Computed values

With DFT (PBEsol), we obtain for Ni2CoAl3 (No. 123) (with the lattice vectors of Pt2CoAl3) a mean density of states in a window of roughly ±0.2 eV centred on EF of 0.485 states/eV per atom, a Hill shear modulus of 57.06 GPa, a Young's modulus E in the Hill approximation of 142.1 GPa, an elastic stiffness c11 of 195.8 GPa, an elastic stiffness c12 of 32.32 GPa and an elastic stiffness c13 of 75.40 GPa.

Calculations on Ti2Pt3Ni3 (No. 47) (ε_[010] = +1%, uniaxial) with LAK (remark: doubtful: the average over energy may be far from the value at the Fermi level itself, and can even change the other way) yield a mean density of states in a window of roughly ±0.2 eV centred on EF of 0.285 states/eV per atom.

With DFT (r2SCAN), we obtain for CuO (No. 131) (under biaxial strain of +0.75% in the (110) plane) a mean density of states in a window of roughly ±0.2 eV centred on EF of 0.543 states/eV per atom, an average electron speed at the Fermi level of 3.047 10⁵ m/s, a ΔE vs. the undeformed cell of 0.516 meV/atom and a mean in-plane stress σ∥ (positive = tensile) of 0.990 GPa.

Calculations on AgCu (No. 166) with vdW-DF-cx yield a mean density of states in a window of roughly ±0.2 eV centred on EF of 0.284 states/eV per atom and an average electron speed at the Fermi level of 12.26 10⁵ m/s.

With DFT (r2SCAN), we obtain for Ti5Si (No. 155) (under 5 GPa) a mean density of states in a window of roughly ±0.2 eV centred on EF of 0.779 states/eV per atom.

Calculations on Au2PbGa2 (P63/mmc) with DFT (r2SCAN) (remark: doubtful) yield a mean density of states in a window of roughly ±0.2 eV centred on EF of 0.339 states/eV per atom, a Hill shear modulus of 15.66 GPa, a Young's modulus E in the Hill approximation of 43.92 GPa, a Hill-averaged Poisson ratio of 0.402, an aggregate compressional wave velocity VP of 2.900 km s⁻¹ and a shear sound speed (polycrystalline) of 1.173 km s⁻¹.

Calculations on GdNi4Ga2Al (R-3m) with DFT (r2SCAN) yield a mean density of states in a window of roughly ±0.2 eV centred on EF of 0.489 states/eV per atom, a degree of spin polarisation around EF of -12.84 % and a maximum spin magnetic moment on a single atom of 6.869 μ_B.

Calculations on Ni3P2 (No. 115) with r2SCAN+rVV10 yield a mean density of states in a window of roughly ±0.2 eV centred on EF of 0.709 states/eV per atom.

Calculations on NiCu6Al (No. 123) with MN12-SX yield a mean density of states in a window of roughly ±0.2 eV centred on EF of 0.286 states/eV per atom.

With v2-sregTM, we obtain for La2Zn3Hg5 (C2) a mean density of states in a window of roughly ±0.2 eV centred on EF of 0.513 states/eV per atom.

Calculations on rock-salt LaP (Fm-3m) with DFT (LDA) yield a mean density of states in a window of roughly ±0.2 eV centred on EF of 0.139 states/eV per atom.

With PBEsol+SOC, we obtain for GdSc2ZnN (No. 123) (under 10 GPa) a mean density of states in a window of roughly ±0.2 eV centred on EF of 0.732 states/eV per atom, a maximum spin magnetic moment on a single atom of 6.815 μ_B and a largest magnitude of the atomic orbital moment μL of 0.012 μ_B.

With hybrid DFT (HSE06), we obtain for Ta2V4FeIr (No. 6) (uniaxial strain ∥ [010]: +1%, transverse dimensions constant) a mean density of states in a window of roughly ±0.2 eV centred on EF of 0.425 states/eV per atom.

Calculations on Y3N2 (No. 166) with hybrid DFT (HSE06) yield a mean density of states in a window of roughly ±0.2 eV centred on EF of 0.425 states/eV per atom.

Calculations on Cs2RuCl5Br (No. 107) (ε_[100] = +0.75%, uniaxial) with DFT (PBEsol) yield a mean density of states in a window of roughly ±0.2 eV centred on EF of 0.734 states/eV per atom, a degree of spin polarisation around EF of -99.99 %, a maximum spin magnetic moment on a single atom of 1.216 μ_B, a ΔE vs. the undeformed cell of 0.096 meV/atom and a tension-positive uniaxial stress of 0.123 GPa.

With optB86b-vdW, we obtain for TaGe2 (No. 139) a mean density of states in a window of roughly ±0.2 eV centred on EF of 0.285 states/eV per atom, an average electron speed at the Fermi level of 7.683 10⁵ m/s and a total energy with respect to the P6222 structure of 40.26 meV/atom.

Calculations on B2 RuAl (No. 221) (under biaxial strain of +1.6% in the (110) plane) with DFT (LDA) yield a mean density of states in a window of roughly ±0.2 eV centred on EF of 0.774 states/eV per atom, an average electron speed at the Fermi level of 5.671 10⁵ m/s, a ΔE vs. the undeformed cell of 8.761 meV/atom and a mean in-plane stress σ∥ (positive = tensile) of 6.627 GPa.

With LAK, we obtain for YbMnIn5 (No. 123) (remark: 4f moments left out) a mean density of states in a window of roughly ±0.2 eV centred on EF of 0.392 states/eV per atom and a maximum spin magnetic moment on a single atom of 4.007 μ_B.

Calculations on CuAg4 (Immm) with optB86b-vdW yield a mean density of states in a window of roughly ±0.2 eV centred on EF of 0.258 states/eV per atom.

With AM05, we obtain for ZnPd2Ag (Fm-3m) (on the lattice of MgPd2Ag) a mean density of states in a window of roughly ±0.2 eV centred on EF of 0.206 states/eV per atom and an average electron speed at the Fermi level of 8.900 10⁵ m/s.

With DFT (PBEsol), we obtain for MgCrMoO6 (Cm) a mean density of states in a window of roughly ±0.2 eV centred on EF of 0.336 states/eV per atom, a degree of spin polarisation around EF of 83.54 % and a maximum spin magnetic moment on a single atom of 1.495 μ_B.

With revTPSS, we obtain for PtPd3Ni2Si3 (No. 38) (+1.5% (001) biaxial strain, out-of-plane dimension fixed) a mean density of states in a window of roughly ±0.2 eV centred on EF of 0.251 states/eV per atom.

With rev-vdW-DF2, we obtain for Hf6PtAl2 (No. 189) (ε_[1-100] = +1.6%, uniaxial) a mean density of states in a window of roughly ±0.2 eV centred on EF of 0.880 states/eV per atom.

Calculations on Cu3AlTe4 (No. 121) with DFT (r2SCAN) yield a mean density of states in a window of roughly ±0.2 eV centred on EF of 0.608 states/eV per atom.